First-principles data

Task: estimate the PBEsol ΔSCF on r2SCAN+rVV10 geometries result for a C atom (in C5H13O2Si; bonded to 3 H and C) of reacted Si(nPr)(OMe)3 (split into C5H13O2Si (on W) and CH3O (on W)) on bare W(110) slab (coverage 0.67 × 10¹⁴ cm⁻²) (remark: not checked against measurements; other products may be lower; the hole is probably overscreened in this small cell; a charge-transfer final state, so the main line may lie higher).
Answer: core-level C 1s binding-energy shift (relative to C bonded to 3 H and C in gaseous Si(nPr)(OMe)3, after adding the adsorbate-free surface's work function) -0.14 eV

Q: What does DD-PBE0 give for F on O's site in amorphous InGaZnO4 of low density (5.53 g/cm³) (at an O site originally bonded to Ga at 1.87 Å, In at 2.11 Å, In at 2.24 Å, In at 2.42 Å) (remark: a learned potential made the glass; not checked against measurements; one site in one model; includes a lasting rearrangement of the glass)?
A: The Fermi level, counted upwards from the conduction band minimum, at which the ion takes two electrons and parts into a neutral O vacancy and a distant ion (charge +1) is 0.07 eV.

Q: What does PBE0-D3(BJ)//ωB97X-D3(BJ) give for the gas-phase protolysis MgCp2 + HCl → MgCpCl + CpH?
A: The reaction enthalpy at 298 K is -42.7 kJ/mol.

Q: What does PBEsol on HSE06 geometries give for F replacing O neighboring a vacancy on the Zr sublattice (F$_\text{O}$–V$_\text{Zr}$) in zircon (ZrSiO$_{4}$) (charge 0, spin 1/2, about C1 symmetry, nucleus: Zr with 8 O at 2.13 to 2.28 Å, 4.16 Å from the atom with the most spin) (remark: this charge is never the stable one)?
A: The quadrupole coupling eQVzz/h of ⁹¹Zr is -15.1 MHz and the net spin on the atom (in its Voronoi cell) is 0.000 electrons.

Q: What does r2SCAN meta-GGA give for near-interface As vacancy in Al$_{2}$O$_{3}$/In$_{0.5}$Ga$_{0.5}$As(110) (0.6 Å into the In0.5Ga0.5As from interface 1, the upper (110) face of In0.5Ga0.5As against Al2O3, at a site bonded to 1 Al + 2 Ga + 1 In) (remark: one site in one model; a metastable level in HSE06; includes a wider rearrangement of the stack; not converged with the cell's size; the same calculation in HSE06 missed its lab check)?
A: The transition level above valence band of In0.5Ga0.5As (0/-1) is 0.03 eV.

Task: estimate the ωB97M-V/SMD//B3LYP-D4 result for H$_{3}$PO$_{4}$ attack on a MoO$_{2}$(OH)-OMoO$_{2}$OH cluster representing MoO$_{3}$ with Mo–O bond rupture in aqueous medium (no added explicit water, 1 mol L⁻¹ etchant, pathway initiated by coordination of the incoming group at the metal) (remark: this method missed its lab check; the change with temperature is unreliable; the metal has fewer neighbors than in many solids, so may react far more easily than its film; the metal may hold too few waters; ωB97M-V's barriers on metals are below measured ones; forms with a further bridge, which can be much lower, were left out).
Answer: Gibbs energy barrier at 80 °C (largest rise from the reactants or any minimum reached first) 39.4 kJ/mol, log10 of the Eyring rate per bond in s⁻¹ (80 °C, 1 mol/L of etchant) 7.0, Gibbs energy barrier at 160 °C (largest rise from the reactants or any minimum reached first) 54.9 kJ/mol and log10 of the Eyring rate per bond in s⁻¹ (160 °C, 1 mol/L of etchant) 6.3

Task: estimate the r2SCAN+rVV10 result for the band of the Si-O stretch of OH bonded to Si (mixed with the bend of OH bonded to Si; motion of the slab's own bonds; the higher in wavenumber of 2 such; 2 modes per cell) at the reacting site before the step O-H* + SiMe3(NMe2) → O-SiMe3* + HNMe2 on Si$_{0.5}$Ge$_{0.5}$(100) bearing OH at the Si end and H at the Ge end of each dimer, zigzagging along the dimer row (cell area 1.2 nm²) (remark: one random arrangement of the alloy).
Answer: harmonic wavenumber (intensity-weighted mean) 886 cm-1

Task: estimate the detailed balance with unit sticking on r2SCAN+rVV10//rev-vdW-DF2 result for Al(Me-amd)Cl2 adsorbed on Al/Cu-terminated η2-CuAl(001) (axes b < c < a) (Me-amd: N,N'-dimethylacetamidinate) (remark: the same calculation in rev-vdW-DF2 missed its lab check on binding energies).
Answer: log10 of the desorption rate constant in s⁻¹ (200 °C) -2.5, log10 of the desorption rate constant in s⁻¹ (300 °C) 1.4 and log10 of the desorption rate constant in s⁻¹ (400 °C) 4.1

Task: estimate the r2SCAN on HSE06 geometries result for Al replacing Zr neighboring a vacancy on the O sublattice (Al$_\text{Zr}$–V$_\text{O}$) in baddeleyite (ZrO$_{2}$) (charge 0, spin 1/2, on the O site with 3 Zr at a mean 2.09 Å, about C1 symmetry, nucleus: Zr with 7 O at 2.07 to 2.29 Å, 3.4 Å from the atom with the most spin) (remark: hardly checked against measurements for such a metal; much of the isotropic part may be the PAW potential's error; the isotropic part is numerically unsure by about 3 MHz; the orbital term is left out, and may be large; the isotropic part lacks core polarization; in a test radical the isotropic part was over 25% off the all-electron value).
Answer: isotropic ⁹¹Zr hyperfine coupling a -9.02 MHz

Q: What does PBE0-D3(BJ)//ωB97X-D3(BJ) (ωB97X-V for some structures) give for the post-reaction complex of the gas-phase protolysis WH$_{2}$Cl$_{4}$ + H$_{2}$ → WH$_{3}$Cl$_{3}$ + HCl (spin multiplicity 1) (remark: not checked against measurements)?
A: The enthalpy at 298 K relative to the separated reactants is 20.5 kJ/mol.

Task: estimate the HSE06 at r2SCAN's lattice result for C replacing O neighboring La replacing Hf (C$_\text{O}$–La$_\text{Hf}$) in monoclinic HfO$_{2}$ (P2$_{1}$/c, No. 14) (q = 0, 4-coordinate O site, point group C1).
Answer: bond length C-O (at the defect) 1.399 Å

Task: estimate the HSE06 (relaxed in HSE06) result for F on O's site in amorphous In-Ga-Zn oxide (In:Ga:Zn = 2:1:3) (at an O site originally bonded to In at 2.05 Å, Zn at 2.16 Å, In at 2.28 Å, In at 2.29 Å) (remark: a learned potential made the glass; not checked against measurements; one site in one model).
Answer: Fermi level, counted upwards from the conduction band minimum, at which the ion takes two electrons and parts into a neutral O vacancy and a distant ion (charge +1) 0.73 eV